DFT results

We ran DFT (PBEsol) on the (100) surface of NiCu (Pnma) (10.5 Å film) and found that its γ_surf is 2.3 J m⁻².
When a (110)-oriented surface of tetragonal Ni2VZn (P4/mmm, No. 123) (3.6 Å film) is calculated with DFT (r2SCAN), the γ_surf is 2.3 J m⁻².
We ran HISS on a (10-10)-oriented surface of hexagonal AlAs2Zr6 (P-62m, No. 189) (12.7 Å film) (remark: doubtful: it includes the strain energy of another functional's geometry) and found that its γ_surf is 1.8 J m⁻².
We ran BEEF-vdW on a (10-10)-oriented surface of hexagonal GeHfTi (P-62m, No. 189) (18.2 Å film) (remark: doubtful: it includes the strain energy of another functional's geometry) and found that its γ_surf is 2.3 J m⁻².